DFT results

At the RPBE//rev-vdW-DF2 level, adsorbed CH₂OH on Me-amd-precovered (2.5 nm⁻²) Ir(111) (1.61 nm² cell, Me-amd: N,N'-dimethylacetamidinate) (remark: the same calculation in rev-vdW-DF2 missed its lab check on clean surfaces; the clean surface's cell may differ in width) shows a change in adsorption energy relative to the clean surface (positive = weaker binding) of 0.28 eV.
According to RPBE//rev-vdW-DF2, N₂H₄ adsorbed on Ru(0001) already carrying 5.9 O adatoms per square nanometre (1.02 nm² cell) (remark: the same calculation in rev-vdW-DF2 missed its lab check on clean surfaces) has a change in adsorption energy relative to the clean surface (positive = weaker binding) of -0.10 eV.
According to optB88-vdW//rev-vdW-DF2, Al(CH₃)₂ on the Al-terminated RuAl(100) surface with a precoverage of 2.5 EtCp per nm² (1.61 nm² cell) (remark: the same calculation in rev-vdW-DF2 missed its lab check on clean surfaces; the layer rearranges into a higher form than its reference, and a lower one may exist; an adsorbed state may be short-lived; the search may have missed a lower arrangement of the layer; the clean surface's cell may differ in width) has a change in adsorption energy relative to the clean surface (positive = weaker binding) of 0.52 eV.
At the r2SCAN+rVV10//rev-vdW-DF2 level, MoCl5 adsorbed on Si-terminated Mo3Si(110) precovered with 14.8 H per nm² (1.35 nm² cell) (remark: the same calculation in rev-vdW-DF2 missed its lab check on clean surfaces; the layer rearranges into a higher form than its reference, and a lower one may exist; it may split as it lands) shows a change in adsorption energy relative to the clean surface (positive = weaker binding) of 0.30 eV.
According to optB88-vdW//rev-vdW-DF2, Si2H6 adsorbed on Ru/Si-terminated CsCl-type RuSi(110) precovered with 14.4 Si per nm² (0.97 nm² cell) (remark: the same calculation in rev-vdW-DF2 missed its lab check on clean surfaces; an adsorbate has partly split; it may split as it lands; it binds differently on the clean surface) has a change in adsorption energy relative to the clean surface (positive = weaker binding) of 2.08 eV.
At the rev-vdW-DF2 level, SiH3SiH2 adsorbed on Si-terminated tetragonal MoSi2(112) precovered with 3.6 (Cp) per nm² (1.65 nm² cell) (remark: this method missed its lab check on clean surfaces; the search may have missed a lower arrangement of the layer; the clean surface's cell may differ in width) shows a change in adsorption energy relative to the clean surface (positive = weaker binding) of 1.02 eV.
According to optB88-vdW//rev-vdW-DF2, adsorbed SiH₃N(CH₃)₂ on the Si-terminated (111) surface of C54-phase TiSi₂ at a N(CH₃)₂ precoverage of 3.7 nm⁻² (1.36 nm² cell) (remark: the same calculation in rev-vdW-DF2 missed its lab check on clean surfaces; an adsorbed state may be short-lived; it may split as it lands; it binds differently on the clean surface) has a change in adsorption energy relative to the clean surface (positive = weaker binding) of 0.41 eV.
According to RPBE//rev-vdW-DF2, Cu(hfac)(vtms) adsorbed on Al-terminated θ-CuAl2(001) precovered with 1.6 hfac per nm² (1.83 nm² cell, hfac: hexafluoroacetylacetonate, vtms: vinyltrimethylsilane, SiC5H12) (remark: the same calculation in rev-vdW-DF2 missed its lab check on clean surfaces; the surface itself rearranges; the layer rearranges into a higher form than its reference, and a lower one may exist; it may split as it lands; it binds differently on the clean surface) has a change in adsorption energy relative to the clean surface (positive = weaker binding) of 1.62 eV.
At the RPBE//rev-vdW-DF2 level, atomic I on the (100) facet of CoSi with mixed Co/Si termination in the presence of 1.9 Cp ligands per square nanometre (1.56 nm² cell) (remark: the same calculation in rev-vdW-DF2 missed its lab check on clean surfaces; the clean surface's cell may differ in width) shows a change in adsorption energy relative to the clean surface (positive = weaker binding) of -0.04 eV.
According to optB88-vdW//rev-vdW-DF2, CH3 adsorbed on Mo(110) precovered with 1.7 C6H6 per nm² (1.75 nm² cell) (remark: the same calculation in rev-vdW-DF2 missed its lab check on clean surfaces; the clean surface's cell may differ in width) has a change in adsorption energy relative to the clean surface (positive = weaker binding) of 0.08 eV.
According to RPBE//rev-vdW-DF2, Al(CH₃)₃ adsorbed on Rh(111) already carrying 11.9 Al adatoms per square nanometre (1.01 nm² cell) (remark: the same calculation in rev-vdW-DF2 missed its lab check on clean surfaces; an adsorbed state may be short-lived; the search may have missed a lower arrangement of the layer; it binds differently on the clean surface) has a change in adsorption energy relative to the clean surface (positive = weaker binding) of 1.00 eV.
According to r2SCAN+rVV10//rev-vdW-DF2, SiH₃SiH₂ on diazabutadiene-precovered (0.7 iPr-dad nm⁻²) Si-terminated CoSi₂(111) (1.49 nm² cell, iPr-dad: 1,4-diisopropyl-1,4-diazabutadiene) (remark: the same calculation in rev-vdW-DF2 missed its lab check on clean surfaces; a bond is so stretched that an adsorbate may be little more than its pieces; the clean surface was searched harder than the layer; the clean surface's cell may differ in width) has a change in adsorption energy relative to the clean surface (positive = weaker binding) of 0.52 eV.
According to optB88-vdW//rev-vdW-DF2, Ti(CH₃)Cl₃ adsorbed on Al-terminated Al₃Ti(110) precovered with 10.0 Cl per nm² (1.4 nm² cell) (remark: the same calculation in rev-vdW-DF2 missed its lab check on clean surfaces; the surface itself rearranges; an adsorbed state may be short-lived; the layer has a lower arrangement that the search missed; may include a further rebuilding of the surface; the clean surface was searched harder than the layer; it binds differently on the clean surface) has a change in adsorption energy relative to the clean surface (positive = weaker binding) of 1.66 eV.
According to optB88-vdW//rev-vdW-DF2, W(CH₃)₆ on the Si-precovered (14.5 atoms nm⁻²), Si-terminated tetragonal WSi₂(112) surface (1.24 nm² cell) (remark: the same calculation in rev-vdW-DF2 missed its lab check on clean surfaces; an adsorbed state may be short-lived; the search may have missed a lower arrangement of the layer; it binds differently on the clean surface) has a change in adsorption energy relative to the clean surface (positive = weaker binding) of -0.06 eV.
At the rev-vdW-DF2 level, Al(CH3)2Cl adsorbed on Al-terminated γ-TiAl(110) precovered with 8.8 CH3 per nm² (1.37 nm² cell) (remark: this method missed its lab check on clean surfaces; the surface itself rearranges; the layer rearranges into a lower form than its reference; an adsorbed state may be short-lived; the layer has a lower arrangement that the search missed; the search may have missed a lower arrangement of the layer; may include a further rebuilding of the surface; the layer is metastable; it binds differently on the clean surface) shows a change in adsorption energy relative to the clean surface (positive = weaker binding) of 0.97 eV.
According to r2SCAN+rVV10//rev-vdW-DF2, SiH₂I₂ adsorbed on Si-terminated IrSi(011) (axes b < a < c) precovered with 7.6 Si per nm² (1.57 nm² cell) (remark: the same calculation in rev-vdW-DF2 missed its lab check on clean surfaces; an adsorbed state may be short-lived; it may split as it lands; it binds differently on the clean surface) has a change in adsorption energy relative to the clean surface (positive = weaker binding) of 0.22 eV.
According to optB88-vdW//rev-vdW-DF2, RhCl₃ adsorbed on the H-precovered (11.9 nm⁻²), Al/Rh-terminated RhAl(110) surface (1.01 nm² cell) (remark: the same calculation in rev-vdW-DF2 missed its lab check on clean surfaces; it may split as it lands; an adsorbed state may be short-lived) has a change in adsorption energy relative to the clean surface (positive = weaker binding) of -0.01 eV.
According to RPBE//rev-vdW-DF2, SiH₂CH₃ on Ni/Si-terminated NiSi(111) with preadsorbed acac (1.9 nm⁻²) (1.54 nm² cell, acac: acetylacetonate) (remark: the same calculation in rev-vdW-DF2 missed its lab check on clean surfaces; the clean surface's cell may differ in width) has a change in adsorption energy relative to the clean surface (positive = weaker binding) of 0.42 eV.
According to RPBE//rev-vdW-DF2, RhF₆ adsorbed on Si-terminated MnP-type RhSi(011) (axes b < a < c) precovered with 20.2 Rh per nm² (1.58 nm² cell) (remark: the same calculation in rev-vdW-DF2 missed its lab check on clean surfaces; an adsorbed state may be short-lived; it may split as it lands) has a change in adsorption energy relative to the clean surface (positive = weaker binding) of 1.04 eV.
According to rev-vdW-DF2, Al(CH3)2Cl adsorbed on Al/Co-terminated CoAl(110) precovered with 6.6 CO per nm² (0.91 nm² cell) (remark: this method missed its lab check on clean surfaces; an adsorbed state may be short-lived; it may split as it lands; it binds differently on the clean surface) has a change in adsorption energy relative to the clean surface (positive = weaker binding) of 0.52 eV.
According to optB88-vdW//rev-vdW-DF2, SiH₃Cl adsorbed on Si-terminated TaSi₂(101̄2) precovered with 6.5 I per nm² (1.53 nm² cell) (remark: the same calculation in rev-vdW-DF2 missed its lab check on clean surfaces; the surface itself rearranges; an adsorbed state may be short-lived; it may split as it lands; it binds differently on the clean surface) has a change in adsorption energy relative to the clean surface (positive = weaker binding) of 0.46 eV.